Computed values

CaMgCu [P4/nmm] by BEEF-vdW -> formation energy per atom -0.1 eV per atom
Li6TaNbO8 [Pm] by SevenNet-l3i5 (machine-learned potential) -> formation energy per atom -2.4 eV per atom
La2Sc2O4SeS [Amm2] by HSE06 -> formation energy per atom -3.2 eV per atom
Mg2Cd4Se2S3Te [Cm] by r2SCAN -> formation energy per atom -1.0 eV per atom
BiGaO3 [Pnma] by r2SCAN -> formation energy per atom -1.6 eV per atom
Co4Ag5Cu3 [P3m1] by PBEsol -> formation energy per atom 0.2 eV per atom
Y2Cr2CSi2 [C2/m] by r2SCAN -> formation energy per atom -0.6 eV per atom
SrIr2O6 [P-31m] by PBEsol -> formation energy per atom -1.3 eV per atom
Zr4AgAu3Zn8 [Imm2] by PBEsol -> formation energy per atom -0.4 eV per atom
V3CrRu4 [Im-3m] by LDA (remark: doubtful: it includes the strain energy of another functional's geometry) -> formation energy per atom -0.1 eV per atom
Cu4ZnCdSn2S8 [C2] by PET-MAD-S 1.6 (machine-learned potential) -> formation energy per atom -0.6 eV per atom
Sc6Zr3SO2 [C2/m] by r2SCAN+D3(BJ) -> formation energy per atom -1.4 eV per atom
Mn6Fe6CoNi2 [Cm] by MACE-MPA-0 (machine-learned potential) -> formation energy per atom 0.1 eV per atom
NiAu4Cu5 [P4/mmm] by r2SCAN+rVV10 -> formation energy per atom 0.0 eV per atom
Au5Cu4Ge [P4/mmm] by vdW-DF (remark: doubtful: it includes the strain energy of another functional's geometry) -> formation energy per atom 0.1 eV per atom
Nb4Ga2BC [P-31m] by BEEF-vdW -> formation energy per atom -0.5 eV per atom